{"formula": "Ti2Al3Pt3", "sg": "Pmmn", "xc": "BEEF-vdW", "V/N [A^3/atom]": 15.6}